Computed values

r²SCAN predicts that PbCdSe$_{2}$ (lead cadmium selenide) (space group R-3m) (uniaxial strain ε = -1% along [0001]) (remark: without LO-TO splitting) has a highest phonon wavenumber at q = 0 (without LO–TO splitting) of 156 cm^-1. PET-OMat-S (machine-learned potential) predicts that TaZr$_{4}$TiN$_{6}$ (tantalum zirconium titanium nitride) (space group P4mm) has a C$_{44}$ of 93.12 GPa, a ν (Hill average) of 0.288, a longitudinal wave speed c$_{L}$ in a polycrystal of 7.157 km/s, an aggregate shear-wave velocity V$_{S}$ of 3.905 km/s and a Debye temperature from elastic constants of 573.8 K. DFT-LDA predicts that Sc4Zn3Si (space group R-3m) has a DOS within ~0.2 eV of E$_{F}$ of 0.715 states/eV per atom. HISS predicts that TaAs (space group I41md) (+0.5% uniaxial strain along [001]) has a volume of 17.0 Å³ per atom. HSE predicts that Nb$_{2}$VAu intermetallic (space group Ama2) (keeping the Nb$_{2}$VRh lattice) has a magnetization M of 0.36 μ_B/atom. r²SCAN predicts that CuSnAsTe (space group R3m) has a volume of 27.2 Å³ per atom. HSE predicts that LaC$_{8}$ (lanthanum carbide) (space group P6/mmm) (remark: doubtful: it includes the strain energy of another functional's geometry) has a heat of formation of -0.10 eV per atom. HISS gives SrCe$_{3}$Hg$_{4}$ intermetallic (space group Im-3m) a magnetization M of 0.43 μ_B/atom. PET-OMAD-S+D3(BJ) (machine-learned potential) predicts that LiSn$_{2}$I$_{5}$ (lithium tin iodide) (space group C2) has a volume of 34.4 Å³ per atom. r²SCAN gives La$_{2}$Al$_{3}$Ge (lanthanum aluminum germanide) (space group Pmm2) an intrinsic resistivity at 300 K of 42.4 μΩ cm. r²SCAN predicts that Mg$_{5}$ZnO$_{6}$ (magnesium zinc oxide) (space group P-6m2) has a length of lattice vector a of 3.477 Å, a lattice constant c of 12.62 Å, a ρ of 3.556 g/cc, a mean distance to the closest neighbouring atom of 2.008 Å, a shortest Mg–X distance (X in the first shell) of 2.008 Å and a distance from Mg to its farthest first-shell neighbor of 2.114 Å. SCAN gives CaCdCu4O6 (space group Pmm2) a DOS within ~0.4 eV of E$_{F}$ of 0.281 states/eV per atom. GGA-PBEsol gives LiAgGa$_{2}$Se$_{4}$ (lithium silver gallium selenide) (space group I-4) a longitudinal wave speed c$_{L}$ in a polycrystal of 3.782 km/s, an aggregate shear-wave velocity V$_{S}$ of 1.896 km/s and a Debye temperature from elastic constants of 220.7 K. r²SCAN gives Ga5In3P8 (space group P3m1) a wavenumber of the lowest-lying optical phonon at the Brillouin zone centre (negative if imaginary) of 33.10 cm^-1. MS0 predicts that ordered Hg$_{0.25}$Zn$_{0.75}$Se$_{0.5}$Te$_{0.5}$ (space group Cm) (remark: doubtful: it includes the strain energy of another functional's geometry) has a heat of formation of -0.44 eV per atom. GGA-PBEsol gives CsRb3Tl2Ag2Te4 (space group Pm) (on the lattice of CsRb3Tl2In2Te4) a calculated band gap of 1.08 eV.